Calculated properties

Within r2SCAN, Cs$_{2}$CN$_{2}$HCl [Pnma, orthorhombic] is found to have a maximum phonon frequency ω$_{max}$ at the Gamma point (no NAC) of 3396 cm-1, a position of the strongest Raman peak between 120 and 400 cm⁻¹ of 121 cm-1, an absolute Raman efficiency of the dominant line in the 120–400 cm⁻¹ window of 36.2 10⁻⁹ per cm and steradian, a total Raman scattering efficiency in the 120–400 cm⁻¹ range (excluding LO modes) of 75.9 10⁻⁹ per cm and steradian and an integrated intensity of the strongest Raman peak between 120 and 400 cm⁻¹ relative to the whole spectrum of 6 %.
CrB-type ScSi [Cmcm] was studied in r2SCAN, where its maximum phonon frequency ω$_{max}$ at the Gamma point (no NAC) equals 394 cm-1, its lowest optical phonon frequency equals 195 cm-1 and its root-mean-square vibrational frequency equals 264 cm-1.
Within r2SCAN, CsRbPb2F6 [Amm2] is found to have a maximum phonon frequency ω$_{max}$ at the Gamma point (no NAC) of 397 cm-1, a position of the strongest Raman peak between 120 and 400 cm⁻¹ of 254 cm-1, an absolute Raman efficiency of the dominant line in the 120–400 cm⁻¹ window of 42.2 10⁻⁹ per cm and steradian, a total Raman scattering efficiency in the 120–400 cm⁻¹ range (excluding LO modes) of 102.7 10⁻⁹ per cm and steradian and an integrated intensity of the strongest Raman peak between 120 and 400 cm⁻¹ relative to the whole spectrum of 27 %.
Within r2SCAN, Cs2Rb2(N3)3Br [Pn-3] is found to have a maximum phonon frequency ω$_{max}$ at the Gamma point (no NAC) of 2121 cm-1, a position of the strongest Raman peak between 120 and 400 cm⁻¹ of 128 cm-1, an absolute Raman efficiency of the dominant line in the 120–400 cm⁻¹ window of 295.0 10⁻⁹ per cm and steradian, a total Raman scattering efficiency in the 120–400 cm⁻¹ range (excluding LO modes) of 549.0 10⁻⁹ per cm and steradian and an integrated intensity of the strongest Raman peak between 120 and 400 cm⁻¹ relative to the whole spectrum of 23 %.
BiSbF6 [Pm] was studied in r2SCAN+rVV10, where its maximum phonon frequency ω$_{max}$ at the Gamma point (no NAC) equals 520 cm-1, its position of the strongest Raman peak between 120 and 400 cm⁻¹ equals 399 cm-1, its absolute Raman efficiency of the dominant line in the 120–400 cm⁻¹ window equals 72.7 10⁻⁹ per cm and steradian, its total Raman scattering efficiency in the 120–400 cm⁻¹ range (excluding LO modes) equals 346.1 10⁻⁹ per cm and steradian and its integrated intensity of the strongest Raman peak between 120 and 400 cm⁻¹ relative to the whole spectrum equals 11 %.
SrIn$_{4}$ [C2/m, monoclinic] was studied in r2SCAN, where its maximum phonon frequency ω$_{max}$ at the Gamma point (no NAC) equals 175 cm-1, its lowest optical phonon frequency equals 19 cm-1 and its frequency of Sr vibrating in phase with its periodic images equals 64 cm-1.
Within r2SCAN, Ba(N$_{3}$)I [P2$_{1}$/m, monoclinic] is found to have a maximum phonon frequency ω$_{max}$ at the Gamma point (no NAC) of 2123 cm-1, a position of the strongest Raman peak between 120 and 400 cm⁻¹ of 181 cm-1, an absolute Raman efficiency of the dominant line in the 120–400 cm⁻¹ window of 275.4 10⁻⁹ per cm and steradian, a total Raman scattering efficiency in the 120–400 cm⁻¹ range (excluding LO modes) of 572.0 10⁻⁹ per cm and steradian and a contribution of the strongest Raman mode between 120 and 400 cm⁻¹ to the total peak area above 50 cm⁻¹ (without longitudinal optical modes) of 31 %.
TiTaH4 [P3m1] was studied in r2SCAN, where its maximum phonon frequency ω$_{max}$ at the Gamma point (no NAC) equals 1540 cm-1, its lowest optical phonon frequency equals 143 cm-1 and its frequency of H vibrating in phase with its periodic images equals 1253 cm-1.
HfTiH$_{3}$ [C2/m, monoclinic] was studied in r2SCAN, where its maximum phonon frequency ω$_{max}$ at the Gamma point (no NAC) equals 1410 cm-1, its lowest optical phonon frequency equals 134 cm-1 and its frequency of H vibrating in phase with its periodic images equals 1222 cm-1.
BeGa2S4 [I-4] was studied in r2SCAN, where its maximum phonon frequency ω$_{max}$ at the Gamma point (no NAC) equals 540 cm-1, its absolute Raman efficiency of the dominant line in the 120–400 cm⁻¹ window equals 747.7 10⁻⁹ per cm and steradian, its total Raman scattering efficiency in the 120–400 cm⁻¹ range (excluding LO modes) equals 1972.7 10⁻⁹ per cm and steradian and its integrated intensity of the strongest Raman peak between 120 and 400 cm⁻¹ relative to the whole spectrum equals 37 %.
Within r2SCAN, Li$_{2}$PdGe [Fm$\bar{3}$m, cubic] is found to have a maximum phonon frequency ω$_{max}$ at the Gamma point (no NAC) of 428 cm-1, a lowest optical phonon frequency of 98 cm-1 and a root-mean-square vibrational frequency of 298 cm-1.
Na$_{2}$ZnS$_{2}$ [Ibam, orthorhombic] was studied in r2SCAN, where its maximum phonon frequency ω$_{max}$ at the Gamma point (no NAC) equals 320 cm-1, its ν (strongest Raman line) equals 317 cm-1, its scattering efficiency S of the strongest band at Raman shifts above 50 cm⁻¹ equals 107.0 10⁻⁹ per cm and steradian, its total Raman scattering efficiency above 50 cm⁻¹ (excluding LO modes) equals 248.5 10⁻⁹ per cm and steradian and its integrated intensity of the strongest Raman peak relative to the total above 50 cm⁻¹ (LO modes excluded) equals 43 %.
Within r2SCAN+D3, MgS2 [Ibam] is found to have a maximum phonon frequency ω$_{max}$ at the Gamma point (no NAC) of 479 cm-1, a ν (strongest Raman line) of 473 cm-1, a scattering efficiency S of the strongest band at Raman shifts above 50 cm⁻¹ of 3832.5 10⁻⁹ per cm and steradian, an integrated intensity of the strongest Raman peak relative to the total above 50 cm⁻¹ (LO modes excluded) of 43 % and a total Raman scattering efficiency above 50 cm⁻¹ (excluding LO modes) of 9017.3 10⁻⁹ per cm and steradian.
cubic TmH$_{2}$ was studied in r2SCAN, where its maximum phonon frequency ω$_{max}$ at the Gamma point (no NAC) equals 1197 cm-1, its lowest optical phonon frequency equals 954 cm-1 and its frequency of H vibrating in phase with its periodic images equals 1080 cm-1.
LaPd$_{3}$Al$_{2}$ [P6/mmm, hexagonal] was studied in r2SCAN, where its maximum phonon frequency ω$_{max}$ at the Gamma point (no NAC) equals 331 cm-1 and its lowest optical phonon frequency equals -25 cm-1.
Within r2SCAN, YAl$_{3}$C$_{3}$ [P6$_{3}$/mmc, hexagonal] is found to have a maximum phonon frequency ω$_{max}$ at the Gamma point (no NAC) of 854 cm-1, a lowest optical phonon frequency of 29 cm-1 and a root-mean-square vibrational frequency of 445 cm-1.
LuSBr [Pmmn, orthorhombic] was studied in r2SCAN, where its maximum phonon frequency ω$_{max}$ at the Gamma point (no NAC) equals 325 cm-1, its position of the strongest Raman peak between 120 and 400 cm⁻¹ equals 232 cm-1, its absolute Raman efficiency of the dominant line in the 120–400 cm⁻¹ window equals 152.3 10⁻⁹ per cm and steradian, its total Raman scattering efficiency in the 120–400 cm⁻¹ range (excluding LO modes) equals 296.6 10⁻⁹ per cm and steradian and its integrated intensity of the strongest Raman peak between 120 and 400 cm⁻¹ relative to the whole spectrum equals 27 %.
NaBaScH$_{6}$ [F$\bar{4}$3m, cubic] was studied in r2SCAN, where its maximum phonon frequency ω$_{max}$ at the Gamma point (no NAC) equals 1423 cm-1.
Within r2SCAN+rVV10, MgGa$_{2}$I$_{8}$ [C2/m, monoclinic] is found to have a maximum phonon frequency ω$_{max}$ at the Gamma point (no NAC) of 250 cm-1, a ν (strongest Raman line) of 143 cm-1, a scattering efficiency S of the strongest band at Raman shifts above 50 cm⁻¹ of 1403.3 10⁻⁹ per cm and steradian, a total Raman scattering efficiency above 50 cm⁻¹ (excluding LO modes) of 2846.2 10⁻⁹ per cm and steradian and an integrated intensity of the strongest Raman peak relative to the total above 50 cm⁻¹ (LO modes excluded) of 49 %.
Ti$_{6}$NiSbH [Pmm2, orthorhombic] was studied in r2SCAN, where its maximum phonon frequency ω$_{max}$ at the Gamma point (no NAC) equals 1519 cm-1, its lowest optical phonon frequency equals 101 cm-1 and its frequency of H vibrating in phase with its periodic images equals 1303 cm-1.
ThNiSi$_{2}$ [Cmcm, orthorhombic] was studied in r2SCAN, where its maximum phonon frequency ω$_{max}$ at the Gamma point (no NAC) equals 380 cm-1, its lowest optical phonon frequency equals 86 cm-1 and its root-mean-square vibrational frequency equals 233 cm-1.
Sc$_{2}$Ir$_{5}$SiB$_{2}$ [P4/mbm, tetragonal] was studied in r2SCAN, where its maximum phonon frequency ω$_{max}$ at the Gamma point (no NAC) equals 569 cm-1, its lowest optical phonon frequency equals 82 cm-1 and its frequency of Sc vibrating in phase with its periodic images equals 239 cm-1.
Within r2SCAN+rVV10, Cs$_{2}$GeBr$_{2}$F$_{4}$ [I4/mmm, tetragonal] is found to have a maximum phonon frequency ω$_{max}$ at the Gamma point (no NAC) of 576 cm-1, a position of the strongest Raman peak between 120 and 400 cm⁻¹ of 172 cm-1, an absolute Raman efficiency of the dominant line in the 120–400 cm⁻¹ window of 215.6 10⁻⁹ per cm and steradian, a total Raman scattering efficiency in the 120–400 cm⁻¹ range (excluding LO modes) of 229.8 10⁻⁹ per cm and steradian and an integrated intensity of the strongest Raman peak between 120 and 400 cm⁻¹ relative to the whole spectrum of 62 %.
CsAlSe$_{2}$ [C2/c, monoclinic] was studied in r2SCAN+rVV10, where its maximum phonon frequency ω$_{max}$ at the Gamma point (no NAC) equals 443 cm-1, its position of the strongest Raman peak between 120 and 400 cm⁻¹ equals 214 cm-1, its absolute Raman efficiency of the dominant line in the 120–400 cm⁻¹ window equals 379.0 10⁻⁹ per cm and steradian, its total Raman scattering efficiency in the 120–400 cm⁻¹ range (excluding LO modes) equals 440.5 10⁻⁹ per cm and steradian and its integrated intensity of the strongest Raman peak between 120 and 400 cm⁻¹ relative to the whole spectrum equals 47 %.